Crystal & Symmetry & System & Theory & Result \\
\hline
GaAlNP & R3m & (11-20) surface, 5.1 Å film & r²SCAN & surface energy σ 0.79 J/m² \\
NaNO$_2$ & Imm2, no. 44 & (010) surface plane, 5.4-Å-thick slab & GGA-PBE & CBM depth below vacuum 3.86 eV \\
Ni$_3$W$_2$Si & P6$_3$/mmc, no. 194 & - & GGA-PBEsol & average DOS within approximately ±0.4 eV of the Fermi level 0.942 states/eV per atom \\
quartz-type GeO$_2$ & - & (0001) surface plane, 15.2-Å-thick slab & rigid-ion Morse (force field) & surface energy σ 1.17 J/m² \\